Simulation summary

According to DFT (r2SCAN), a (10$\bar{1}$0)-oriented surface of Sr$_6$RhSb$_2$ in P$\bar{6}$2m, #189 (15.0 Å thick film) (remark: doubtful) has an electronic density of states near the Fermi level (within about 0.2 eV) of 0.491 states/eV per atom. At the hybrid DFT (HSE06) level, P substituting for Te (PTe) (site 1 of 2) in Sn$_5$Te$_6$ in C2/m, #12 (1-in-18 replacement) shows an energy of substitution of 1.07 eV. At the HSE12+SOC level, a (010) film of Pb3Sn2Se5 (about 9 Å thick ({100} on the underlying cubic axes), with Ge for the outermost Sn) shows an ionization potential (IP) of 4.75 eV. At the DFT-PBEsol level, a (110)-oriented surface of MoPd$_8$ in I4/mmm, #139 (11.6 Å thick film) shows a work function of 4.97 eV. According to hybrid DFT (HSE06), a film with its surfaces parallel to the (110) planes of Ca$_2$Sn$_2$AsP (≈12-Å-thick layer) has a work function of 3.97 eV. According to r²SCAN+SOC, Ge substituting for P (GeP) in In$_2$PSb in P3m1, #156 (1-in-9 replacement) has an electronic density of states near the Fermi level (within about 0.4 eV) of 0.127 states/eV per atom. According to hybrid DFT (HSE06), FeRh$_3$Al$_2$ in P4/mmm, #123 has a computed band gap E$_g$ of 0.00 eV. At the DFT-PBEsol level, a neutral Pd vacancy (site 1 of 5) in Pd14AuBi in P4/mmm (32-atom cell, from the pure elements) shows a ΔE$_f$ of 1.26 eV. According to optB88-vdW, a (100)-oriented surface of Sr$_8$Ag in I4/mmm, #139 (20.5 Å thick film) has a computed band gap E$_g$ of 0.00 eV. At the hybrid DFT (HSE06) level, Ba2AuN2 in C2/c, No. 15 shows an electronic density of states near the Fermi level (within about 0.2 eV) of 0.374 states/eV per atom. At the HISS level, Hf substituting for Fe in FeGa3 in P42/mnm (1 in 8) shows a computed maximum gap around the Fermi energy of 0.621 eV and a computed HOMO-LUMO gap of 0.621 eV. At the DFT-PBEsol level, CsY$_2$TlSe$_4$ in P$\bar{6}$m2, #187 shows a volume of 29.5 Å³ per atom.